Computed values

| Compound | Symmetry | Case | Functional | Result |
|---|---|---|---|---|
| Bi2Te2Se (100) surface | P2_1/m | 12.3 Å film | PBEsol | E_surf 0.17 J m⁻² |
| V2CuGa (010) surface | P2_1/m | 9.4 Å film | r2SCAN | theoretical E_gap 0.00 eV |